r²SCAN run on PtAl (space group No. 198), freestanding 0.73 nm thick membrane with (100) surface orientation, made, N = 6 layers, Al/Pt-terminated both sides, cleaved 0.92 Å above the next Al/Pt layer, O coverage 4.2 atoms/nm² (ordered, top face only), T = 300 K, current along the poorer-conducting in-plane <100> axis, resolved by projection on atomic spheres finished: ballistic conductance projected onto layer 6 from the top (Al + Pt), normalized to the total = 17.0 %
r²SCAN run on MoP (space group P-6m2), free-standing 0.65 nm thick (11-20) film, 4 atomic layers, with 5.6 N atoms/nm² adsorbed in an ordered layer on the top face, 300 K, current along [0001], by projection on atomic spheres (remark: magnetic here, unlike the bulk, perhaps spuriously; functionals differ widely on its moments) finished: ballistic conductance fraction on the N adatoms = 2.6 %, ballistic conductance projected onto layer 1 from the top (Mo + P), normalized to the total = 24.8 %, ballistic conductance projected onto layer 2 from the top (Mo + P), normalized to the total = 20.5 %, ballistic conductance projected onto layer 3 from the top (Mo + P), normalized to the total = 20.8 %, ballistic conductance projected onto layer 4 from the top (Mo + P), normalized to the total = 31.4 %
r²SCAN run on OsAl (space group No. 221), freestanding 4.03 nm thick membrane with (110) surface orientation, made, decomposed using atomic-sphere projections, conduction along [001] at 300 K, film of 19 atomic planes finished: ballistic conductance projected onto layer 7 from the top (Al + Os), normalized to the total = 5.1 %, ballistic conductance projected onto layer 8 from the top (Al + Os), normalized to the total = 5.1 %, ballistic conductance projected onto layer 9 from the top (Al + Os), normalized to the total = 5.1 %, ballistic conductance projected onto layer 10 from the top (Al + Os), normalized to the total = 5.1 %, ballistic conductance projected onto layer 11 from the top (Al + Os), normalized to the total = 5.1 %, ballistic conductance projected onto layer 12 from the top (Al + Os), normalized to the total = 5.2 %
r²SCAN run on titanium disilicide (space group No. 63), freestanding 4.28 nm thick membrane with (010) surface orientation, made, 31-atomic-layer slab, Si-terminated on both sides, unrelaxed spacing of 1.99 Å to the subsurface Ti layer, T = 300 K, transport along [100], projected onto atomic spheres finished: ballistic conductance projected onto layer 1 from the top (Si), normalised to the total = 6.3 %, ballistic conductance projected onto layer 2 from the top (Ti), normalised to the total = 8.6 %, ballistic conductance projected onto layer 3 from the top (Si), normalised to the total = 0.8 %, ballistic conductance projected onto layer 4 from the top (Si), normalised to the total = 0.5 %, ballistic conductance projected onto layer 5 from the top (Ti), normalised to the total = 6.3 %, ballistic conductance projected onto layer 6 from the top (Si), normalised to the total = 1.2 %
r²SCAN run on palladium monosilicide (space group No. 62), freestanding 1.84 nm thick membrane with (001) surface orientation, made, 24-atomic-layer slab, Si-terminated on both sides, unrelaxed spacing of 0.73 Å to the subsurface Pd layer, T = 300 K, transport along [010], projected onto atomic spheres finished: ballistic conductance projected onto layer 7 from the top (Pd), normalised to the total = 5.8 %, ballistic conductance projected onto layer 8 from the top (Si), normalised to the total = 2.3 %, ballistic conductance projected onto layer 9 from the top (Si), normalised to the total = 2.1 %, ballistic conductance projected onto layer 10 from the top (Pd), normalised to the total = 5.1 %, ballistic conductance projected onto layer 11 from the top (Pd), normalised to the total = 5.5 %, ballistic conductance projected onto layer 12 from the top (Si), normalised to the total = 2.1 %
r²SCAN run on zirconium disilicide (space group No. 63), freestanding 4.71 nm thick membrane with (010) surface orientation, made, 31-atomic-layer slab, Si-terminated on both sides, unrelaxed spacing of 2.14 Å to the subsurface Zr layer, T = 300 K, transport along [001], projected onto atomic spheres finished: ballistic conductance projected onto layer 7 from the top (Zr), normalised to the total = 4.3 %, ballistic conductance projected onto layer 8 from the top (Si), normalised to the total = 0.8 %, ballistic conductance projected onto layer 9 from the top (Si), normalised to the total = 0.8 %, ballistic conductance projected onto layer 10 from the top (Zr), normalised to the total = 4.8 %, ballistic conductance projected onto layer 11 from the top (Si), normalised to the total = 2.0 %, ballistic conductance projected onto layer 12 from the top (Zr), normalised to the total = 5.0 %
r²SCAN run on zirconium trialuminide (space group No. 139), freestanding 3.66 nm thick membrane with (001) surface orientation, made, D0₂₃, 25 layers, double-sided Al termination with the cleavage plane 2.14 Å above the next Al/Zr layer, 300 K, conduction along [010], sphere-projected per atom finished: ballistic conductance projected onto layer 13 from the top (Al), normalised to the total = 1.9 %
r²SCAN run on Al3Ti (space group I4/mmm), free-standing 1.83 nm thick (112) film, D022 structure, 8 atomic layers, 300 K, current along [11-1], by projection on atomic spheres (remark: magnetic here, unlike the bulk, perhaps spuriously; functionals differ widely on its moments) finished: ballistic conductance projected onto layer 1 from the top (Al + Ti), normalized to the total = 16.6 %, ballistic conductance projected onto layer 2 from the top (Al + Ti), normalized to the total = 11.4 %, ballistic conductance projected onto layer 3 from the top (Al + Ti), normalized to the total = 10.7 %, ballistic conductance projected onto layer 4 from the top (Al + Ti), normalized to the total = 11.4 %, ballistic conductance projected onto layer 5 from the top (Al + Ti), normalized to the total = 11.4 %, ballistic conductance projected onto layer 6 from the top (Al + Ti), normalized to the total = 10.7 %
r²SCAN run on ditantalum silicide (space group No. 140), freestanding 0.98-nm-diameter nanowire oriented along the [001] direction, 24 atoms/cell, cell formula Ta16Si8, 300 K, I ∥ wire axis, site-projected within atomic spheres (remark: partly reconstructed from the ideal cut; magnetic here, unlike the bulk, perhaps spuriously; functionals differ widely on its moments) finished: proportion of the total ballistic conductance G_bal on atoms with reduced coordination = 80.0 %
r²SCAN run on Pd2Al3 (space group No. 164), freestanding 3.1 nm thick membrane with (0001) surface orientation, made, 30-atomic-layer slab, Al-terminated on both sides, unrelaxed spacing of 1.02 Å to the subsurface Pd layer, T = 300 K, transport along [11-20], projected onto atomic spheres finished: ballistic conductance projected onto layer 7 from the top (Pd), normalised to the total = 6.7 %, ballistic conductance projected onto layer 8 from the top (Al), normalised to the total = 1.3 %, ballistic conductance projected onto layer 9 from the top (Pd), normalised to the total = 6.7 %, ballistic conductance projected onto layer 10 from the top (Al), normalised to the total = 1.3 %, ballistic conductance projected onto layer 11 from the top (Al), normalised to the total = 1.2 %, ballistic conductance projected onto layer 12 from the top (Pd), normalised to the total = 6.5 %
r²SCAN run on ScAl (space group Pm-3m), free-standing 0.68 nm thick (111) film, 7 atomic layers, both faces Al-terminated, 300 K, current along [10-1], by projection on atomic spheres finished: ballistic conductance projected onto layer 7 from the top (Al), normalised to the total = 5.3 %
r²SCAN run on platinum monosilicide (space group No. 62), freestanding 1.79 nm thick membrane with (001) surface orientation, made, 24-atomic-layer slab, Si-terminated on both sides, unrelaxed spacing of 0.66 Å to the subsurface Pt layer, T = 300 K, transport along [010], projected onto atomic spheres finished: ballistic conductance projected onto layer 7 from the top (Pt), normalised to the total = 5.8 %, ballistic conductance projected onto layer 8 from the top (Si), normalised to the total = 1.8 %, ballistic conductance projected onto layer 9 from the top (Si), normalised to the total = 1.6 %, ballistic conductance projected onto layer 10 from the top (Pt), normalised to the total = 5.6 %, ballistic conductance projected onto layer 11 from the top (Pt), normalised to the total = 5.7 %, ballistic conductance projected onto layer 12 from the top (Si), normalised to the total = 1.6 %
r²SCAN run on niobium monoarsenide (space group No. 109), freestanding 0.69 nm thick membrane with (100) surface orientation, made, slab of 4 atomic layers, ordered O adlayer (2.4 atoms/nm²) on the top surface, 300 K, transport along [010], projected onto atomic spheres (remark: a slightly lower magnetic state may exist) finished: ballistic conductance fraction on the O adatoms = 0.7 %, ballistic conductance projected onto layer 1 from the top (Nb + As), normalized to the total = 15.9 %, ballistic conductance projected onto layer 2 from the top (Nb + As), normalized to the total = 18.3 %, ballistic conductance projected onto layer 3 from the top (Nb + As), normalized to the total = 23.7 %, ballistic conductance projected onto layer 4 from the top (Nb + As), normalized to the total = 41.3 %
r²SCAN run on gold (space group No. 225), freestanding 0.71 nm thick membrane with (111) surface orientation, made, slab of 3 atomic layers, ordered F adlayer (6.8 atoms/nm²) on the top surface, 300 K, transport along [10-1], projected onto atomic spheres finished: ballistic conductance fraction on the F adatoms = 6.0 %, fraction of the ballistic conductance carried by layer 1 from the top = 28.0 %, fraction of the ballistic conductance carried by layer 2 from the top = 31.6 %, fraction of the ballistic conductance carried by layer 3 from the top = 34.4 %
r²SCAN run on trimolybdenum silicide (space group No. 223), freestanding 0.78-nm-diameter nanowire oriented along the [100] direction, 16 atoms/cell, cell formula Mo12Si4, 300 K, I ∥ wire axis, site-projected within atomic spheres (remark: magnetic here, unlike the bulk, perhaps spuriously) finished: proportion of the total ballistic conductance G_bal on atoms with reduced coordination = 88.0 %
r²SCAN run on Al3Hf (space group No. 139), freestanding 2.96 nm thick membrane with (101) surface orientation, made, tI8 D0₂₂ lattice, 33-layer slab cut 0.90 Å above the next Al layer, Al termination top and bottom, at 300 K, current parallel to [010], sphere-projected per atom (remark: partly reconstructed from the ideal cut) finished: ballistic conductance projected onto layer 1 from the top (Al), normalised to the total = 2.1 %, ballistic conductance projected onto layer 2 from the top (Al), normalised to the total = 0.9 %, ballistic conductance projected onto layer 3 from the top (Hf), normalised to the total = 9.1 %, ballistic conductance projected onto layer 4 from the top (Al), normalised to the total = 1.0 %, ballistic conductance projected onto layer 5 from the top (Al), normalised to the total = 1.1 %, ballistic conductance projected onto layer 6 from the top (Al), normalised to the total = 0.7 %
r²SCAN run on dimolybdenum nitride (space group No. 141), freestanding 0.85 nm thick membrane with (100) surface orientation, made, decomposed using atomic-sphere projections, conduction along [010] at 300 K, film of 4 atomic planes finished: ballistic conductance projected onto layer 1 from the top (Mo + N), normalized to the total = 28.5 %, ballistic conductance projected onto layer 2 from the top (Mo + N), normalized to the total = 21.5 %
r²SCAN run on Pt2Al3 (space group No. 164), freestanding 0.42 nm thick membrane with (01-12) surface orientation, made, decomposed using atomic-sphere projections, conduction along [2-1-10] at 300 K, film of 6 atomic planes finished: ballistic conductance projected onto layer 1 from the top (Al), normalised to the total = 4.6 %, ballistic conductance projected onto layer 2 from the top (Al + Pt), normalized to the total = 41.2 %, ballistic conductance projected onto layer 3 from the top (Al), normalised to the total = 4.3 %